r2SCAN run on La3Ni2Ge4 in C2/m (remark: metallic, and in good metals electrons carry most of the heat) finished: Pugh's ductility index (B/G) = 1.88, longitudinal elastic wave velocity (vl) = 4.62 km/s, sound velocity vT (shear mode) = 2.57 km/s, average elastic wave velocity vm = 2.87 km/s, Debye temperature = 304 K, minimal lattice thermal conductivity (k_min) = 0.69 W/(m K)
r2SCAN run on La2MgPt4Si3 in P-4m2 (remark: metallic, and in good metals electrons carry most of the heat) finished: Pugh's ductility index (B/G) = 3.29, longitudinal elastic wave velocity (vl) = 4.31 km/s, sound velocity vT (shear mode) = 2.01 km/s, average elastic wave velocity vm = 2.26 km/s, Debye temperature = 253 K, minimal lattice thermal conductivity (k_min) = 0.65 W/(m K)
r²SCAN+rVV10 run on AuRhTe4 in P2/m (remark: metallic, and in good metals electrons carry most of the heat) finished: Pugh's ductility index (B/G) = 1.36, longitudinal elastic wave velocity (vl) = 3.09 km/s, sound velocity vT (shear mode) = 1.89 km/s, average elastic wave velocity vm = 2.08 km/s, Debye temperature = 208 K, minimal lattice thermal conductivity (k_min) = 0.43 W/(m K)
r2SCAN run on Y2In2Al in C2/m (remark: metallic, and in good metals electrons carry most of the heat) finished: Pugh's ductility index (B/G) = 1.76, longitudinal elastic wave velocity (vl) = 4.55 km/s, sound velocity vT (shear mode) = 2.59 km/s, average elastic wave velocity vm = 2.88 km/s, Debye temperature = 292 K, minimal lattice thermal conductivity (k_min) = 0.63 W/(m K)